Calculated properties

With PBEsol+DMFT, we obtain for trigonal TiTa2Si3C6 (P3m1) a largest lasting moment of a d shell in the paramagnet of 0.075 μB and a largest instantaneous moment of a d shell of 1.465 μB.
Calculations on a neutral V vacancy in V3CoGaSe8 (R3m) (26-atom cell) with PBEsol+DMFT yield a largest lasting moment of a d shell in the paramagnet of 0.833 μB and a largest instantaneous moment of a d shell of 1.954 μB.
Calculations on Ge_Al (12-fold site) in tetragonal Mn-Co-Al compound Mn3CoAl4 (P4/mmm) (site fraction 1/16) with PBEsol+DMFT yield a largest lasting moment of a d shell in the paramagnet of 2.619 μB and a largest instantaneous moment of a d shell of 3.008 μB.
With PBEsol+DMFT, we obtain for cubic lutetium iron sulfide Lu2FeS4 (Fd-3m) a largest lasting moment of a d shell in the paramagnet of 3.438 μB and a largest instantaneous moment of a d shell of 3.501 μB.
Calculations on AgCu2MnSe4 (I-42m) with PBEsol+DMFT yield a largest lasting moment of a d shell in the paramagnet of 2.776 μB and a largest instantaneous moment of a d shell of 3.170 μB.
With PBEsol+DMFT, we obtain for hexagonal Mo-Co-Al compound MoCo6Al (P-6m2) a largest lasting moment of a d shell in the paramagnet of 0.351 μB and a largest instantaneous moment of a d shell of 1.771 μB.
Calculations on Co substituting for In in In2S3 (R-3c) (1 in 12) with PBEsol+DMFT yield a largest lasting moment of a d shell in the paramagnet of 0.014 μB and a largest instantaneous moment of a d shell of 1.264 μB.
Calculations on the (010) surface of orthorhombic nickel arsenic sulfide (Pca21) (5.6 Å slab) with PBEsol+DMFT yield a largest lasting moment of a d shell in the paramagnet of 0.276 μB, a largest instantaneous moment of a d shell of 1.061 μB and a mass enhancement of the quasiparticles of 1.489.
With PBEsol+DMFT, we obtain for neutral Pt_Rh in cubic rhodium platinum germanide RhPtGe (F-43m) (supercell of 24 atoms) a largest lasting moment of a d shell in the paramagnet of 0.051 μB and a largest instantaneous moment of a d shell of 1.173 μB.
With PBEsol+DMFT, we obtain for the (100) surface of HfCoAs (Pnma) (9.6 Å film) a largest lasting moment of a d shell in the paramagnet of 0.224 μB, a largest instantaneous moment of a d shell of 1.410 μB and a mass enhancement of the quasiparticles of 1.238.
With PBEsol+DMFT, we obtain for neutral Te_Mo (3-fold site) in orthorhombic VMo3S4Te4 (Imm2) (supercell of 24 atoms) a largest lasting moment of a d shell in the paramagnet of 0.361 μB and a largest instantaneous moment of a d shell of 1.886 μB.
Calculations on the (001) surface of triclinic calcium manganese nitride Ca2MnN3 (P-1) (11.5 Å slab) with PBEsol+DMFT yield a largest lasting moment of a d shell in the paramagnet of 0.957 μB and a largest instantaneous moment of a d shell of 2.002 μB.
Calculations on ZrMn6Ge6 (P6/mmm) with PBEsol+DMFT yield a largest lasting moment of a d shell in the paramagnet of 1.668 μB and a largest instantaneous moment of a d shell of 2.468 μB.
With PBEsol+DMFT, we obtain for trigonal hafnium chromium aluminum carbide Hf3CrAl2C2 (P3m1) a largest lasting moment of a d shell in the paramagnet of 1.151 μB and a largest instantaneous moment of a d shell of 2.296 μB.
With PBEsol+DMFT, we obtain for the (101) surface of tetragonal Co-Pt compound Co4Pt3 (I4/mmm) (7.9 Å slab) a largest lasting moment of a d shell in the paramagnet of 1.682 μB, a largest instantaneous moment of a d shell of 1.929 μB and a mass enhancement of the quasiparticles of 3.413.
With PBEsol+DMFT, we obtain for a neutral Al vacancy (site 6 of 8) in IrRh2Al8 (P1) (33-atom cell) a largest lasting moment of a d shell in the paramagnet of 0.041 μB and a largest instantaneous moment of a d shell of 1.119 μB.
With PBEsol+DMFT, we obtain for orthorhombic chromium nickel germanide CrNiGe (Cmcm) a largest lasting moment of a d shell in the paramagnet of 2.469 μB and a largest instantaneous moment of a d shell of 3.010 μB.
Calculations on the (001) surface of tetragonal tungsten molybdenum oxide WMo2O6 (P42/mnm) (12.1 Å slab) with PBEsol+DMFT yield a largest lasting moment of a d shell in the paramagnet of 0.323 μB, a largest instantaneous moment of a d shell of 1.692 μB and a mass enhancement of the quasiparticles of 1.287.
With PBEsol+DMFT, we obtain for rhombohedral Nb-Co-Ni-Ag compound NbCoNi3Ag (R3m) a largest lasting moment of a d shell in the paramagnet of 0.301 μB, a largest instantaneous moment of a d shell of 1.765 μB and a mass enhancement of the quasiparticles of 1.544.
Calculations on Sb substituting for Ir (site 2 of 2) in FeIr3 (P4/mmm) (1 in 24) with PBEsol+DMFT yield a largest lasting moment of a d shell in the paramagnet of 0.978 μB and a largest instantaneous moment of a d shell of 2.103 μB.
Calculations on Si substituting for Ge (10-fold site) in ScFe6Ge4 (R-3m) (1 in 16) with PBEsol+DMFT (remark: not the ground state) yield a largest lasting moment of a d shell in the paramagnet of 1.573 μB and a largest instantaneous moment of a d shell of 2.226 μB.
With PBEsol+DMFT, we obtain for Si substituting for Ge in Fe4IrCoGe2 (P-4m2) (1 in 8) a largest lasting moment of a d shell in the paramagnet of 2.546 μB and a largest instantaneous moment of a d shell of 2.748 μB.
Calculations on Sn_Ga (11-fold site) in tetragonal Ti-Ir-Ga compound TiIrGa5 (P4/mmm) (site fraction 1/20) with PBEsol+DMFT yield a largest lasting moment of a d shell in the paramagnet of 0.178 μB and a largest instantaneous moment of a d shell of 1.659 μB.
Calculations on monoclinic Co-Ga compound Co7Ga3 (C2/m) with PBEsol+DMFT yield a largest lasting moment of a d shell in the paramagnet of 1.680 μB, a largest instantaneous moment of a d shell of 1.905 μB and a mass enhancement of the quasiparticles of 5.232.
Calculations on trigonal Mg-Rh-Ag compound Mg4Rh2Ag3 (P-3m1) with PBEsol+DMFT yield a largest lasting moment of a d shell in the paramagnet of 0.028 μB, a largest instantaneous moment of a d shell of 0.936 μB and a mass enhancement of the quasiparticles of 1.047.
Calculations on Pd_Ru in tetragonal yttrium ruthenium iridium silicide YRuIrSi2 (I-4m2) (20% Pd doping) with PBEsol+DMFT yield a largest lasting moment of a d shell in the paramagnet of 0.021 μB and a largest instantaneous moment of a d shell of 1.410 μB.
Calculations on cubic sodium calcium cobalt hydride NaCaCoH6 (F-43m) with PBEsol+DMFT yield a largest lasting moment of a d shell in the paramagnet of 0.000 μB and a largest instantaneous moment of a d shell of 1.161 μB.
With PBEsol+DMFT, we obtain for tetragonal holmium iron boride HoFe2B2 (I4/mmm) a largest lasting moment of a d shell in the paramagnet of 0.428 μB, a largest instantaneous moment of a d shell of 1.748 μB and a mass enhancement of the quasiparticles of 1.541.
With PBEsol+DMFT, we obtain for the (11-20) surface of hexagonal Mn-Ni-Sn compound MnNiSn (P63/mmc) (4.3 Å slab) a largest lasting moment of a d shell in the paramagnet of 3.720 μB and a largest instantaneous moment of a d shell of 3.829 μB.
Calculations on Ir_Co (site 2 of 2) in tetragonal Fe-Co-Al compound FeCo3Al4 (P4/mmm) (site fraction 1/12) with PBEsol+DMFT yield a largest lasting moment of a d shell in the paramagnet of 0.519 μB and a largest instantaneous moment of a d shell of 1.690 μB.
Calculations on Ge_Bi in cubic Ti-Zn-Bi compound Ti6ZnBi (Pm-3) (site fraction 1/4) with PBEsol+DMFT yield a largest lasting moment of a d shell in the paramagnet of 0.292 μB and a largest instantaneous moment of a d shell of 1.711 μB.
Calculations on tetragonal VNb4Ta3Zr4N4 (I4mm) with PBEsol+DMFT yield a largest lasting moment of a d shell in the paramagnet of 0.303 μB, a largest instantaneous moment of a d shell of 1.905 μB and a mass enhancement of the quasiparticles of 1.099.